* BaGdFe2O5 (P4/mmm): r2SCAN total magnetic moment per atom 0.00 μB per atom